Compound; Space group; Method; Calculated band gap including spin-orbit coupling [eV]
AgSb4; P21/c; HSE06; 0.00
Y3Au7Al4; C2/m; r2SCAN; 0.00
LaHfN2; R-3m; r2SCAN; 0.00
CaMg14Hf; P4/mmm; r2SCAN; 0.00
AgSbSeS; P4/mmm; r2SCAN; 0.00
CrIr4Ga3; P4/mmm; r2SCAN; 0.00
Sr2AgAuP2; P-6m2; HSE06; 0.00
Ni3CrTe4; P-43m; r2SCAN; 0.00
Y4CoBi; C2/c; r2SCAN; 0.00
La12SnGe4S28; P1; HSE06; 2.36
Sc5HfAs6; C2/m; r2SCAN; 0.00
La3NiRh2In2Sn; Amm2; r2SCAN; 0.00
Sr2Au3Zn4In; P-4m2; r2SCAN; 0.00
Ti2WGa; P4/mmm; r2SCAN; 0.00
BaPt2Ge; Pnma; r2SCAN; 0.00
Zr3Au2Zn4; C2/m; r2SCAN; 0.00